Computed values

compound	space group	system	method	remark	vertical luminescence energy for valence-band hole capture, initial defect charge -1 [eV]
monoclinic HfO2	P21/c, #14	boron at an interstitial site (B_i), μ_tot(q = 0) = 1 μB, μ_tot(q = -1) = 0 μB	HISS	one charge is never the lowest (negative U); the host also self-traps holes; such values missed their lab check	3.81